Q: What does RPBE give for a single P adatom on Al(110) (remark: the same calculation in r2SCAN+rVV10 missed its lab check on barriers)?
A: The lowest-barrier direction's hop activation energy is 0.554 eV.

Q: What does DD-PBE0 on HSE06 geometries give for the aluminum-vacancy pair (Al_Hf–V_O) in ferroelectric orthorhombic HfO2 (charge +2, spin 1/2, on the O site with 4 Hf at a mean 2.18 Å, about C1 symmetry, nucleus: Hf with 7 O at 2.01 to 2.32 Å, 2.32 Å from the atom with the most spin) (remark: the electron may be partly the host's own)?
A: The Voronoi spin population of the atom is -0.006 electrons.

Task: estimate the r2SCAN+rVV10 result for O/NiSi(010) (coverage 28.3 atoms nm⁻², clean starting surface, Pnma cell with b shortest) (lateral cell area of 1.13 nm²) (remark: a rebuilt layer, which a real surface needn't reach; r2SCAN+rVV10's magnetism here may be an artefact; the starting surface has a lower form).
Answer: mean net atomic charge (Bader) before modification, surface Ni that gains 1 added O neighbours -0.50 e, q_Ni from Bader analysis, averaged over surface Ni with 1 bonded added O, after modification 0.00 e, ⟨d(Ni–Si)⟩ of the intact back bonds before modification for surface Ni bonded to 1 of the added O atoms 2.332 Å and final mean length of surviving Ni–Si back bonds at surface Ni coordinated by 1 added O 2.264 Å

Task: estimate the harmonic transition-state theory on rev-vdW-DF2 result for the reaction CH3CH2CH2CH3* → CH3CH2CH2CH2* + H* on Co/Si-terminated CoSi2(110) (remark: this method missed its lab check on barriers).
Answer: log10(kf/s⁻¹) at 200 °C 2.4, log10(kf/s⁻¹) at 300 °C 4.1, log10(kf/s⁻¹) at 400 °C 5.2, base-10 logarithm of the per-site reverse rate constant in s⁻¹ at 300 °C and unit coverages 5.0 and common logarithm of the reaction probability per molecule striking the surface from the gas at 300 °C -7.9

Task: estimate the r2SCAN result for a Zn atom (neighbours O at 1.98, 2.01, 2.06, 2.08 and 2.16 Å; nearest metal Zn at 2.99 Å) in amorphous multicomponent oxide with In, Ga and Zn cations in a mole ratio of 1:2:1 (pristine, quenched model 5) (remark: not checked against measurements; a learned potential made the glass).
Answer: initial-state Zn 1s core-level shift (CLS) from the mean Zn binding energy in the defect-free film -0.42 eV

Task: estimate the HSE06 on r2SCAN geometries result for an O atom (bonded to 3 In and 2 Zn; to 3 In without the defect; 3.49 Å from the defect) at an O vacancy with one H 4.1 Å away (charge -1; as H on metal; the missing O was bonded to 2 In and 2 Zn; the metals nearest to the vacant site are Zn at 1.6 Å, In at 1.8 Å, In at 2.5 Å, In at 3.1 Å and Zn at 3.3 Å) in a-In-Zn-O (cation ratio In:Zn = 1:1) (remark: such values missed their lab check; a learned potential made the glass; metals trap two of the electrons, and in HSE06 such forms are almost never as stable as charge +1).
Answer: ¹⁷O C_Q -0.55 MHz

Q: What does rev-vdW-DF2 on r2SCAN+rVV10 geometries give for one CO molecule in amorphous TiSi2O6 network (remark: not checked against measurements; a learned potential made the glass; in some cells counted from a lower form of the glass)?
A: The energy barrier for diffusion along the easiest path through the glass (highest point minus lowest-energy site, median of 5 supercells) is 1.43 eV.

Task: estimate the PBEsol result for antipolar orthorhombic Pbca Hf0.25Zr0.75O2 with an aluminum cation fraction of 12.5% and a compensating oxygen-vacancy concentration of 3.12% of O sites (fully relaxed Zr21Hf7Al4O62 supercell, one special quasi-random structure) (remark: not checked against measurements).
Answer: shortest pseudocubic lattice parameter 4.999 Å, pseudocubic lattice parameter bpc, with apc ≤ bpc ≤ cpc 5.040 Å and max(apc, bpc, cpc) 5.162 Å

Task: estimate the LAK on r2SCAN geometries result for an O atom (bonded to 1 Ga and 3 Zn; 2.90 Å from the defect) at an O vacancy holding one H (charge +1; as H on metal; the missing O was bonded to 1 Ga and 2 Zn; nearest metals Ga at 1.7 Å, Zn at 1.9 Å, Zn at 2.1 Å, Ga at 3.2 Å and Zn at 3.2 Å) in a-Ga-Zn-O (cation ratio Ga:Zn = 1:5) (remark: such values missed their lab check; a learned potential made the glass).
Answer: ¹⁷O C_Q -1.89 MHz

Task: estimate the DD-PBE0 on HSE06 geometries result for the scandium-tantalum pair (Sc_Hf–Ta_Hf) in ZrHfO4 [Pc] (polar orthorhombic phase, Hf and Zr in alternate (001) planes, charge +1, spin 1/2, about C1 symmetry, nucleus: Sc with 7 O at 2.11 to 2.42 Å, part of the defect, 2.16 Å from the atom with the most spin).
Answer: Voronoi spin population of the atom -0.010 electrons

Q: What does a mean-field microkinetic model on RPBE//rev-vdW-DF2 (worse than guessing on published processes) give for thermal ALD of ScSi on Sc/Si-terminated ScSi(010) (axes c < a < b) from Sc(Me-amd)Cp2, then SiH4, then H2 (doses: 10 Pa for 2 s then 100 Pa for 10 s then 100 Pa for 10 s, with 5 s purges, Me-amd: N,N'-dimethylacetamidinate) (remark: this model missed its lab check; the model has no silicide that is richer in Si; the precursor already loosens a ligand as it lands; the model has no sink for the precursor's carbon, so any that stays limits growth; saturation is unsure, as dense layers rebuild the surface; no growth of ScSi; that may be false, as this functional puts deposition too far uphill)?
A: The net number of Sc atoms deposited per unit area per cycle at 100 °C is 0.00 atoms/nm², the net number of Sc atoms deposited per unit area per cycle at 200 °C is 0.00 atoms/nm², the net number of Sc atoms deposited per unit area per cycle at 300 °C is 0.00 atoms/nm² and the net number of Sc atoms deposited per unit area per cycle at 400 °C is 0.00 atoms/nm².

Q: What does PBEsol give for vacancy-compensated Lu-doped Pca2₁ HfO2, Lu on 6.25% of cation sites and vacancies on 1.56% of O sites ((111) film, +2% biaxial strain, Hf30Lu2O63 SQS cell, homogeneous polarization switching with polar and spacer layers interchanged) (remark: not checked against measurements)?
A: The energy difference between the reversed and initial states at fixed dopant positions is 6.8 meV per formula unit and the switched charge density along c divided by two (Ps) is 44.0 μC/cm2.

Task: estimate the HSE06 result for Zn on In's site with added H near the interface of amorphous HfO2 on amorphous In2O3 (3.1 Å into the amorphous In2O3 from interface 1) (remark: one site in one model; its depth differs with its charge; not checked against measurements).
Answer: H dissociation energy to interstitial H 4.9 Å into a-In2O3, EF at the CBM of a-In2O3 0.59 eV

Task: estimate the r2SCAN on r2SCAN+rVV10 geometries result for intact adsorbed Ir(acac)3 on bare Ir(111) slab (surface coverage 0.63 nm⁻²).
Answer: work function (WF) of the surface with the adsorbed species 3.81 eV

Q: What does r2SCAN+rVV10 give for Nb at the CSL interface of Mo(110) with two graphene layers (most compressed Mo lattice site, one substitutional solute per 1.12 nm² of interface, 16:22 surface-cell coincidence, 6.2° rotation between lattices, graphene strain -0.1% / -2.6%) (remark: not checked against measurements; an idealized interface, with no sites tried inside the graphene)?
A: The impurity segregation energy with respect to the substitutional position in bulk Mo (negative = attractive) is -0.22 eV.

Q: What does r2SCAN+rVV10 give for monoclinic (P21/c) ZrO2 with Al on 3.12% of the cation sites and Cl on 1.56% of the anion sites (stress-free, one quasi-random Zr31AlO63Cl cell)?
A: The average Bader charge of Al is 2.59 e, the average Bader charge of Zr is 2.68 e, the average Bader charge of O is -1.35 e and the average Bader charge of Cl is -0.76 e.

Task: estimate the TASK on r2SCAN+rVV10 geometries result for a shorted FeCAP made of (001)-oriented Pca21 Hf0.5Zr0.5O2 and W(110) electrodes (8 cation planes thick, ordered alloy, bcc W strained to fit the film, abrupt single-domain model, polarization counted from cubic fluorite, with Sc in place of all the outermost cations and 1/2 O removed for each outermost cation at its top interface, at the bottom electrode) (remark: the same calculation in r2SCAN+rVV10 missed its lab check; includes any change in the interface's bonding).
Answer: change in electron Schottky barrier height on polarization reversal (P away from minus toward the electrode) -0.70 eV

Task: estimate the rev-vdW-DF2//r2SCAN+rVV10 result for the reaction GaCl3(g) → GaCl2* + Cl* (dissociative adsorption; GaCl2 goes to the In adatom and Cl to the N rest atom) at an adatom and the nearest rest atom (bare In and bare N) on clean InN(000-1) 2x2, In adatom model (1.30 nm² slab cell) (remark: not checked against measurements).
Answer: pre-reaction adsorption energy, negative when bound -3.71 eV and product energy referenced to the separated reactants -0.94 eV

Q: What does RPBE on r2SCAN geometries give for vacancy-mediated migration of palladium in cubic HfC [Fm-3m] (substitutional on the Hf site, paired with a Hf vacancy, chemical potentials limited by the elemental phases or spontaneous vacancy formation, competing compounds neglected) (remark: the same calculation in r2SCAN missed its lab check; a lower path may be missing; diffusion in real samples may be far faster)?
A: The Hf-rich activation energy for diffusion via equilibrium vacancies is 10.57 eV and the C-rich activation energy for diffusion via equilibrium vacancies is 9.45 eV.

Q: What does r2SCAN give for an In atom (bonded to 5 O; to 6 O without the defect; 2.39 Å from the defect) at an O vacancy (charge 0; the missing O was bonded to 3 In and 1 Zn; nearest metals In at 1.2 Å, In at 2.2 Å, In at 2.4 Å, Zn at 2.6 Å and In at 3.6 Å) in a-In-Zn-O (cation ratio In:Zn = 2:1) (remark: not checked against measurements; a learned potential made the glass; it may ionize in a larger cell; with the core hole its sign may differ)?
A: The initial-state In 1s core-level shift (CLS) from the mean In binding energy in the defect-free film is 0.18 eV and the initial-state In 1s core-level binding energy shift relative to the same atom in the defect-free structure is 0.35 eV.

Q: What does r2SCAN on r2SCAN+rVV10 geometries give for a C atom (bonded to 3 H and C; one of 2 alike) of intact adsorbed SiH3(NEt2) on 1 ML H(fcc)/Ru(0001) (surface coverage 0.99 nm⁻²)?
A: The Bader charge on C in the ground state is 0.04 e and the difference between the highest and lowest initial-state C 1s shifts of like atoms is 0.15 eV.

Task: estimate the optB86b-vdW on r2SCAN geometries result for a scandium atom occupying an aluminum lattice site (Sc_Al) in cubic AlRu [Pm-3m] (element-rich limits at μi = μi(pure element) or where a vacancy formation energy reaches zero, other compounds neglected) (remark: not checked against measurements).
Answer: Sc impurity formation energy in the Ru-rich limit, referenced to bulk Sc -1.05 eV and Sc impurity formation energy in the Al-rich limit, referenced to bulk Sc 0.20 eV

Task: estimate the ωB97X-D3(BJ) result for the TS of the protolysis Ga(C2H5)3(g) + HBr(g) → Ga(C2H5)2Br(g) + C2H6(g) (on the S = 0 spin surface).
Answer: H-C distance (forming bond) 1.65 Å and Mayer's bond order for the nascent hydrogen-carbon bond 0.19

Task: estimate the r2SCAN+rVV10 result for an isolated In adatom at the B-type step (triangular microfacet) on Ag(111).
Answer: distance to the nearest Ag atom at the step's foot 2.85 Å, net Bader charge at the bottom of the step 0.35 e and Hirshfeld local magnetic moment magnitude at the bottom of the step 0.00 Bohr magnetons